Q: What does vdW-DF-cx give for orthorhombic BaSrRhH₅ (barium strontium rhodium hydride) [Imm2] (+1.2% axial strain in the [100] direction)?
A: The energy relative to the unstrained cell is 0.343 meV/atom and the uniaxial stress, positive in tension is 0.611 GPa.